According to r²SCAN+rVV10, a single F atom on freestanding graphene with one C monovacancy (remark: only between two bound sites, not for getting free) has a zero-point correction to the barrier to pass through the sheet from where it lands of -0.02 eV.
At the r²SCAN+rVV10 level, a single bromine atom on a suspended graphene membrane with one six-membered ring removed and the 6 pore-rim atoms replaced by nitrogen (remark: may not be converged; the atom probably desorbs more easily than it passes) shows a zero-point correction to the barrier to pass through the sheet from where it lands of 0.00 eV.
At the r²SCAN+rVV10 level, one B atom on free-standing monolayer h-BN with a divacancy (remark: only between two bound sites, not for getting free; leaving the opening costs more; changing places with one of the sheet's atoms may be far easier) shows a zero-point correction to the barrier to pass through the sheet from where it lands of -0.03 eV.
At the r²SCAN+rVV10 level, atomic carbon (one atom) on a freestanding monolayer h-BN nanosheet with a single B-site vacancy (remark: only between two bound sites, not for getting free) shows a zero-point correction to the barrier to pass through the sheet from where it lands of -0.02 eV.
According to r²SCAN+rVV10, one O atom + pristine monolayer graphene (free-standing) (remark: bonds of the sheet break open; the atom probably desorbs more easily than it passes) has a zero-point correction to the barrier to pass through the sheet from where it lands of 0.02 eV.
At the r²SCAN+rVV10 level, one N atom + pristine monolayer graphene (free-standing) (remark: bonds of the sheet break open; the atom probably desorbs more easily than it passes) shows a zero-point correction to the barrier to pass through the sheet from where it lands of 0.01 eV.
At the r²SCAN+rVV10 level, atomic oxygen (one atom) on a freestanding monolayer h-BN nanosheet with a single B-site vacancy (remark: a lower path may be missing; only between two bound sites, not for getting free; leaving the opening costs more) shows a zero-point correction to the barrier to pass through the sheet from where it lands of -0.01 eV.